At the hybrid DFT (HSE06) level, Ce-substituted Pca2₁ Hf0.5Zr0.5O2, 12.5% of cation sites (zero external stress, random alloy modelled by one Hf14Zr14Ce4O64 SQS) shows a direction-averaged clamped-strain static permittivity of 25.3, a static dielectric constant for E ∥ a (long axis), clamped cell of 21.5, a constant-strain static dielectric constant, b-axis component of 26.6 and an εc at fixed strain (static, polar axis) of 27.8. At the PBE0-D3(BJ)/SMD//B3LYP-D4 level, the hydrolysis of the Si–C bond in Si(CH2SiH3)(OH)2-CH2SiH3 (a cluster model of SiC or SiCO) by water in aqueous solution (direct mechanism in pure water, no adduct, 3 extra explicit H2O) (remark: this method missed its lab check) shows a Gibbs energy change ΔG for forming the prereaction complex from the separated reactants at 25 °C of 5.2 kJ/mol, a Gibbs energy of the transition state relative to the separated reactants (Si-O forms, Si-C breaks and 4 H transfers, 25 °C) of 181.7 kJ/mol and a ΔG of the product complex vs. separated reactants (25 °C) of -64.5 kJ/mol. At the one-shot HSE06 on r²SCAN+rVV10 orbitals and geometries level, a freestanding HfO2 membrane with (111) faces and 5 cation layers, derived from the polar oIII polymorph (Pca2_1) (polar axis ∥ c, 1×2 cell (90 Å²), OH⁻ adsorption on the (+) face and H⁺ adsorption on the (−) face, 3 each per cell) (remark: not checked against measurements) shows an E_rel of the parent crystal (reference: bulk monoclinic P21/c) of 71.9 meV per cation. At the scalar-relativistic r²SCAN level, an isolated pair of neutral Zr and Ru atoms (lowest electronic state found, positive if the Ru end is positive) shows a dipole moment at a separation of 1.3 Å of -1.58 D, a dipole moment at a separation of 1.4 Å of -1.36 D, a dipole moment at a separation of 1.5 Å of -1.32 D, a dipole moment at a separation of 1.6 Å of -1.34 D, a dipole moment at a separation of 1.8 Å of -1.26 D and a dipole moment at a separation of 2 Å of -1.37 D. According to DFT (r2SCAN), the point defect B_Te in α-tellurium dioxide (space group P4_12_12, tetragonal) (remark: this charge state isn't settled) has a QTAIM charge of the B atom with the defect in the +1 charge state of 2.42 e, a QTAIM charge of the B atom with the defect in the -1 charge state of 2.43 e and a QTAIM charge of the B atom with the defect in the -3 charge state of 2.42 e. According to hybrid DFT (HSE06), the point defect Nb_Si in alpha-quartz silica (charge 0, spin 1/2, about C2 symmetry, nucleus: Nb with 4 O at 1.89 to 1.90 Å, part of the defect and with the most spin) (remark: not checked against measurements) has a ⁹³Nb quadrupolar coupling constant (CQ) of -40.6 MHz and an EFG asymmetry parameter η of 0.21. At the r²SCAN+rVV10//rev-vdW-DF2 level, SiClF2(a) → SiClF(a) + F(a) on the Si-terminated (110) face of Mo5Si3 (remark: the same calculation in rev-vdW-DF2 missed its lab check) shows an ETS − EIS, with the adsorbed reactant as initial state of 0.61 eV. At the hybrid DFT (HSE06) level, the point defect H_i in quartz-type germanium dioxide (charge 0, spin 1/2, about C1 symmetry, nucleus: Ge with 3 O at 1.78 to 1.82 Å, with the most spin) (remark: this charge is never the stable one; the isotropic part lacks core polarization) shows an isotropic ⁷³Ge hyperfine constant of -817 MHz and a ⁷³Ge axial hyperfine parameter b (defined by A∥ = a + 2b) of -16.3 MHz. According to B3LYP-D4/C-PCM, the Si(NHSiH3)2(NH2)–NHSiH3 molecule in water (prior to attack on the bond marked by the dash) has a Si-N bond distance (bond to the leaving group) of 1.724 Å. According to r²SCAN+rVV10, a free-standing (100) film of 6 cation layers cut from antipolar orthorhombic (Pbca) ZrO2 (indexed on a 10.1 × 5.3 × 5.1 Å cell, with 1 × (O added as a peroxide) on each face per 27 Å² cell) (remark: not checked against measurements) has an average surface M–O_2c bond length of 2.04 Å, a ⟨q_Bader⟩ of surface O_2c of -1.25 e, an average surface M–O_3c bond length of 2.12 Å, a ⟨q_Bader⟩ of surface O_3c of -1.33 e, an average surface M–O_4c bond length of 2.21 Å and a ⟨q_Bader⟩ of surface O_4c of -1.35 e. At the RPBE//rev-vdW-DF2 level, MoOCl4 on Mo(110) with 8.0 preadsorbed Cl atoms per nm² (in-plane cell area 1.12 nm²) (remark: the same calculation in rev-vdW-DF2 missed its lab check on clean surfaces; the layer rearranges into a higher form than its reference, and a lower one may exist; an adsorbed state may be short-lived) shows an E_ads (negative if bound) of 0.83 eV. At the hybrid DFT (HSE06) level, Na_ad on free-standing ML 2H-MoTe2 (remark: the defect holds the carrier little better than the perfect sheet does; a charge is only barely stable; such values missed their lab check) shows a (-/0) defect level above the top of the valence band of 1.54 eV, a (-/0) defect level below the bottom of the conduction band of 0.03 eV and a defect level ε(0/-1) with respect to the vacuum level of -3.68 eV. According to HISS, the point defect P_Al in corundum (alumina) (net spin moment: 0 μB for charge -2, 1 μB for charge -3) (remark: one charge is never the lowest (negative U); the carrier changes its orbital on the way; from an extrapolated curve; such barriers missed their lab check, and real ones can be far lower) has a classical thermal barrier for electron capture from the 1D configuration-coordinate model, starting charge state -2 of 0.10 eV. According to LAK on r²SCAN geometries, an O atom (bonded to 4 Zn; 3.64 Å from the defect) at interstitial H (charge +1; as a hydroxyl; nearest metals Zn at 2.3 Å, Zn at 2.5 Å, In at 2.5 Å, In at 2.6 Å and In at 2.8 Å) in amorphous InGaZnO4 (remark: such values missed their lab check; a learned potential made the glass) has an oxygen-17 quadrupolar coupling C_Q of -2.51 MHz. At the r²SCAN-D4/SMD//B3LYP-D4 level, the oxidation of the Ge–H bond in the germanium cluster model Ge(GeH3)F2-H by HO2⁻ in water (3 additional explicit water molecules, 1 M etchant, stepwise oxidation) (remark: this method missed its lab check; the change with temperature is unreliable; ωB97M-V's barriers for Ge and SiGe are far above those from measured etch rates) shows a lg(k/s⁻¹) per bond from Eyring theory at 80 °C and c(etchant) = 1 mol/L of 2.1. According to a mean-field microkinetic model on r²SCAN+rVV10//rev-vdW-DF2 (worse than guessing on published processes), the IrCl(CO)3/H2O2 thermal ALD process for Ir on Ir(111) (doses: 10 Pa for 2 s then 100 Pa for 10 s, with 5 s purges) (remark: this model missed its lab check; the model has no sink for the precursor's carbon, so any that stays limits growth; no sign that the precursor is stable; near this end, a gap in growth may be false, as a full layer can jam in the model) has an upper bound of the ALD temperature window, 50–400 °C scan of 275 °C. According to transition-state theory on CCSD(T)//PBE0-D3(BJ), the gas-phase reaction Zr(NMe2)3(OMe) → ZrH(NMe2)3 + HCHO (remark: not checked against measurements; the saddle lies below the separated products) has a log10(k∞/s⁻¹) at 200 °C of -13.5, a log10(k∞/s⁻¹) at 300 °C of -8.8 and a log10(k∞/s⁻¹) at 400 °C of -5.5. At the LAK on r²SCAN geometries level, an O atom (bonded to 4 Zn; 3.51 Å from the defect) at interstitial H (charge -1; as a hydroxyl; nearest metals Zn at 2.4 Å, Zn at 2.4 Å, Zn at 2.4 Å, Ga at 2.9 Å and Zn at 2.9 Å) in amorphous Ga-Zn oxide (Ga:Zn = 1:5) (remark: such values missed their lab check; a learned potential made the glass; metals trap two of the electrons, and in HSE06 such forms are almost never as stable as charge +1) shows an oxygen-17 quadrupolar coupling C_Q of -0.73 MHz. At the r²SCAN+rVV10 level, the reaction Si-CH3 + NH3 → Si-NH2 + CH4 of one molecule with one Si-CH3 bond in porous carbon-doped oxide (SiCOH) with a methyl-to-silicon ratio of 2:3 (Si27C18O45H54 supercell) (one representative site, d(Si–C) = 1.83 Å, attacked Si bound to 3 O + 1 C, leaving C to 3 H + 1 Si, ∠Si–C–X = 110°, 110°, 112°) (remark: not checked against measurements; the glass is a bond-switching model) shows an E(pre-reaction complex) − E(empty glass) − E(free molecule) of -0.33 eV. According to RPBE ΔSCF on r²SCAN+rVV10 geometries, a Si atom (in Cl3Si; bonded to 3 Cl, and to Ti of the surface) of reacted SiCl4 (split into Cl3Si (on Ti) and Cl (on Ti)) on clean TiN(100) (adsorption density 0.86 nm⁻²) (remark: not checked against measurements; other products may be lower) has a XPS chemical shift of Si 2p3/2 vs. Si bonded to 4 Cl in SiCl4(g) (adsorbate-free surface work function added) of -5.48 eV. According to DFT (r2SCAN), Ca-doped polar orthorhombic Hf0.5Zr0.5O2 (Pca2₁) with Ca on 6.25% of cation sites and charge-compensating vacancies on 3.12% of O sites ((001)-oriented film, ε = 0% (biaxial), one Hf15Zr15Ca2O62 special quasirandom structure, monodomain, x1 along the long cell axis, x3 along P referenced to fluorite) (remark: not checked against measurements) has a piezoelectric coefficient e33 of -1.02 C/m², a piezoelectric coefficient e31 of -1.16 C/m², a piezoelectric coefficient e32 of -1.52 C/m², a piezoelectric coefficient e15 of -0.21 C/m² and a piezoelectric coefficient e24 of 0.58 C/m². At the DFT (r2SCAN) level, AuGa2 (space group Fm-3m) (r2SCAN structure) shows a ⟨vF⟩ of 12.8 ×10⁵ m/s. According to r²SCAN-D4//ωB97X-D3(BJ), gaseous Mo(allyl) (name: (allyl)molybdenum) (remark: not checked against measurements) has a vertical ionization potential of 6.59 eV, an AIE of 6.09 eV and an EA_vert of 0.59 eV. According to rev-vdW-DF2 with HSE06 band edges, the point defect Ru_Si in 3C-silicon carbide (space group F-43m, cubic) (atoms exchanged with reservoirs of the pure elements) (remark: not checked against measurements) has an E_form (EF at midgap) of 4.06 eV and a stable charge state q at midgap EF of 0.00 e. According to DFT-PBEsol, the (31-42) twin in hcp Ru (remark: not checked against measurements) has a work of separation of 5.23 J m⁻². According to PBE0-D3(BJ), the gas-phase reaction SeEtCl → SeCl + Et has a bond dissociation enthalpy at 298 K of 251.2 kJ/mol and a reaction entropy ΔSr (298 K, 1 bar) of 165 J/(mol K). At the binary-encounter-Bethe (BEB) theory on Hartree-Fock orbitals with an ωB97M-V threshold level, gaseous SnH(NH2)3 (name: triamidohydridotin) (remark: not checked against measurements) shows a total electron impact ionisation cross-section at 70 eV of 11.7 Å², a total electron impact ionisation cross-section at 100 eV of 11.3 Å², a total electron impact ionisation cross-section at 200 eV of 8.97 Å², a total electron impact ionisation cross-section at 500 eV of 5.25 Å² and a total electron impact ionisation cross-section at 1000 eV of 3.17 Å². According to ωB97X-D3(BJ), gaseous Ir(MeCp)(CO)2⁻ (doublet, anion of: dicarbonyl(methylcyclopentadienyl)iridium) has a zero-point energy EZP of 3.420 eV. At the r²SCAN+rVV10 with PBEsol's Born charges and ε∞ level, Hf-doped rutile TiO2 (2 Hf replacing Ti in 8 formula units) (one quasi-random cell, stress-free, space group P1, the ideal rutile cell's axes a ≤ b, single domain at 0 K and fixed strain) (remark: this method missed its lab check; the cell is polar, so this may be a frozen ferroelectric's response; undoped rutile TiO2 comes out much too soft) shows a min. principal dielectric constant (static) of 88.7, a middle principal value of the diagonalised static permittivity tensor of 90.7 and a largest principal zero-frequency dielectric constant of 111. According to ωB97M-V//ωB97X-D3(BJ), the electron-attachment-induced cleavage of vapor-phase AlCl(OH)2 into neutral Al(OH)2 and the atomic chlorine anion (remark: not checked against measurements) has a thermodynamic energy threshold E_thr at 0 K of 1.59 eV. At the RPBE-D3//r²SCAN+rVV10 level, HfCl4 adsorbed on fluorinated anatase TiO2(001), with 4.7 terminal F per nm² (coverage 0.78 × 10¹⁴ cm⁻², molecular state) (remark: not checked against measurements; the real surface's reconstruction is left out) shows an adsorption energy E_ads (negative = exothermic) of -0.39 eV. At the ωB97M-V//PBE0-D3(BJ) level, the gas-phase reaction Be(NEt2)2 → BeH(NEt2) + EtN=CHMe (remark: not checked against measurements) shows a ΔH(298 K) of reaction of 169.0 kJ/mol, a Gibbs free energy change of the reaction at 298 K and 1 bar of 117 kJ/mol, a Gibbs free energy change of the reaction at 500 K and 1 bar of 77 kJ/mol and a Gibbs free energy change of the reaction at 700 K and 1 bar of 37 kJ/mol.